[HSE06] RuNa5O5 (C2/m, No. 12): computed least direct gap = 1.53 eV
[HSE06] C3H3O3F4 (C2/c, No. 15): computed least direct gap = 6.71 eV, computed band gap with spin-orbit coupling = 6.65 eV
[HSE06] InCr3Te3 (P63/m): computed least direct gap = 1.05 eV, computed band gap with spin-orbit coupling = 0.81 eV
[HSE06] CeCsBr4 (Cmcm, No. 63): computed least direct gap = 4.70 eV
[r2SCAN+rVV10] PuLaK2S4 (P2/m, No. 10): computed least direct gap = 0.81 eV, computed band gap with spin-orbit coupling = 0.60 eV
[HSE06] C15H16ClCuN3O2 (P-1, No. 2): computed least direct gap = 2.99 eV
[HSE06] Nd(HCO2)3 (R3m, No. 160) (remark: 4f levels left out): computed least direct gap = 6.04 eV
[HSE06] NpKRb2Cl8 (P2/m, No. 10): computed least direct gap = 2.05 eV